## GaAs [F-43m], ordered alloy with B on 1 of 8 Ga sites, neutral Ga7BAs8 cell of symmetry F-43m, in tension along [111], other stresses relaxed
RPBE results
true tensile stress (at 1% tensile strain): 1.20 GPa
true tensile stress (at 2.5% tensile strain): 2.88 GPa
true tensile stress (at 5% tensile strain): 5.38 GPa
true tensile stress (at 6.2% tensile strain): 6.36 GPa
true tensile stress (at 7.5% tensile strain): 7.21 GPa
true tensile stress (at 8.1% tensile strain): 7.25 GPa

## AlN [P6$_{3}$mc, #186], ordered alloy with Ga on 1 of 8 Al sites, wurtzite, charge-neutral Al$_{7}$GaN$_{8}$ supercell, space group P3m1, uniaxial tension along [0001], other stress components relaxed
DFT-PBEsol results
true tensile stress (at 1% tensile strain): 3.25 GPa
true tensile stress (at 2.5% tensile strain): 8.31 GPa
true tensile stress (at 5% tensile strain): 16.8 GPa
true tensile stress (at 7.5% tensile strain): 24.8 GPa
true tensile stress (at 10% tensile strain): 31.8 GPa
true tensile stress (at 12.5% tensile strain): 37.1 GPa

## SiO2 [P3121], α-quartz structure, in uniaxial strain normal to (10-10), lateral lattice held
DFT-r2SCAN results
true tensile stress (at 1.2% tensile strain): 0.93 GPa
true tensile stress (at 3% tensile strain): 2.39 GPa
true tensile stress (at 6% tensile strain): 5.31 GPa
true tensile stress (at 7.5% tensile strain): 7.48 GPa
true tensile stress (at 9% tensile strain): 10.1 GPa
true tensile stress (at 12% tensile strain): 15.8 GPa

## cubic Al [Fm-3m, #225], tensile axis ∥ [100], all other σ$_{ij}$ = 0
RPBE results
remark: past the first instability in r2SCAN
true tensile stress (at 20% tensile strain): 9.63 GPa
true tensile stress (at 22.5% tensile strain): 10.4 GPa
true tensile stress (at 25% tensile strain): 11.0 GPa
true tensile stress (at 27.5% tensile strain): 11.4 GPa
true tensile stress (at 30% tensile strain): 11.7 GPa
true tensile stress (at 32.5% tensile strain): 11.8 GPa

## tetragonal WSi$_{2}$ [I4/mmm, #139], C11b crystal, pulled along [100], hydrostatic confining pressure held at 4 GPa, other stresses relaxed, stress and strain exclude the hydrostatic preload
RPBE results
remark: past the first instability in r2SCAN
true tensile stress (at 14.3% tensile strain): 35.6 GPa
true tensile stress (at 15% tensile strain): 35.4 GPa
true tensile stress (at 15.6% tensile strain): 35.0 GPa
true tensile stress (at 16.2% tensile strain): 34.0 GPa
true tensile stress (at 17.5% tensile strain): 31.4 GPa

## cubic C [Fd-3m, #227], tensile axis ∥ [210], all other σ$_{ij}$ = 0
RPBE results
true tensile stress (at 1% tensile strain): 10.4 GPa
true tensile stress (at 2.5% tensile strain): 25.2 GPa
true tensile stress (at 5% tensile strain): 47.3 GPa
true tensile stress (at 7.5% tensile strain): 66.4 GPa
true tensile stress (at 10% tensile strain): 82.3 GPa
true tensile stress (at 12.5% tensile strain): 95.2 GPa

## cubic Rh [Fm-3m, #225], uniaxial tension along [111] superimposed on a constant hydrostatic pressure of 8 GPa, other stress components relaxed, stress and strain relative to the hydrostatic state
RPBE results
true tensile stress (at 1% tensile strain): 4.65 GPa
true tensile stress (at 2.5% tensile strain): 11.0 GPa
true tensile stress (at 5% tensile strain): 20.1 GPa
true tensile stress (at 7.5% tensile strain): 27.2 GPa

## cubic TiN [Fm-3m, #225], uniaxial tension along [111] superimposed on a constant hydrostatic tensile stress of 2 GPa, other stress components relaxed, stress and strain relative to the hydrostatic state
RPBE results
remark: past the first instability in r2SCAN
true tensile stress (at 15% tensile strain): 52.4 GPa
true tensile stress (at 17.5% tensile strain): 59.4 GPa
true tensile stress (at 20% tensile strain): 65.8 GPa
true tensile stress (at 22.5% tensile strain): 71.5 GPa
true tensile stress (at 25% tensile strain): 76.5 GPa
true tensile stress (at 27.5% tensile strain): 81.0 GPa

## Si [Fd-3m], ordered alloy with As on 1 of 16 Si sites, neutral Si15As cell of symmetry F-43m, in tension along [111], other stresses relaxed
DFT-PBEsol results
true tensile stress (at 1% tensile strain): 1.32 GPa
true tensile stress (at 2.5% tensile strain): 3.32 GPa
true tensile stress (at 5% tensile strain): 6.83 GPa
true tensile stress (at 7.5% tensile strain): 10.3 GPa
true tensile stress (at 10% tensile strain): 13.4 GPa
true tensile stress (at 12.5% tensile strain): 15.6 GPa

## cubic InP [F-43m, #216], one-dimensional strain normal to (100), laterally clamped
DFT-r2SCAN results
true tensile stress (at 18% tensile strain): 13.9 GPa
true tensile stress (at 21% tensile strain): 15.4 GPa
true tensile stress (at 24% tensile strain): 16.7 GPa
true tensile stress (at 27% tensile strain): 17.8 GPa
true tensile stress (at 30% tensile strain): 18.6 GPa
true tensile stress (at 33% tensile strain): 19.1 GPa

## Ge [Fd-3m], under a constant hydrostatic tension of 2 GPa, in tension along [111], other stresses relaxed, stress and strain counted from the hydrostatic state
DFT-PBEsol results
true tensile stress (at 1% tensile strain): 1.25 GPa
true tensile stress (at 2.5% tensile strain): 2.99 GPa
true tensile stress (at 5% tensile strain): 5.65 GPa
true tensile stress (at 7.5% tensile strain): 7.85 GPa
true tensile stress (at 10% tensile strain): 9.50 GPa
true tensile stress (at 12.5% tensile strain): 10.6 GPa

## cubic W [Im-3m, #229], uniaxial tension along [111] superimposed on a constant hydrostatic pressure of 8 GPa, other stress components relaxed, stress and strain relative to the hydrostatic state
DFT-PBEsol results
true tensile stress (at 15% tensile strain): 36.6 GPa
true tensile stress (at 17.5% tensile strain): 40.4 GPa
true tensile stress (at 20% tensile strain): 43.3 GPa
true tensile stress (at 22.5% tensile strain): 45.2 GPa
true tensile stress (at 25% tensile strain): 45.5 GPa
true tensile stress (at 27.5% tensile strain): 44.2 GPa